First-principles data

Q: What does r2SCAN give for Ca3Ta2O8 (Cmce)?
A: The density of states effective mass for electrons is 0.53 mₑ, the conduction-band effective DOS at room temperature is 9.7e+18 cm⁻³, the CB1–CB2 separation is 0.30 eV, the effective mass of a hole (m*<sub>h</sub>) is 5.1 mₑ, the hole density-of-states effective mass is 5.1 mₑ and the N<sub>V</sub> (300 K) is 2.9e+20 cm⁻³.

Q: What does r2SCAN give for Cs<sub>2</sub>TlCuF<sub>6</sub> (#225)?
A: The density of states effective mass for electrons is 18 mₑ, the conduction-band effective DOS at room temperature is 1.9e+21 cm⁻³, the ΔE to next CB (same spin) is 0.00 eV, the effective mass of a hole (m*<sub>h</sub>) is 0.55 mₑ, the hole density-of-states effective mass is 1.2 mₑ and the N<sub>V</sub> (300 K) is 3.3e+19 cm⁻³.